Simulation summary

## InGa₃N₂As₂ (space group Pm), Se substituting for As (next to 3 Ga and 1 In), 1 in every 8 substituted
hybrid DFT (HSE06) results
DOS within ~0.4 eV of EF: 0.057 states/eV per atom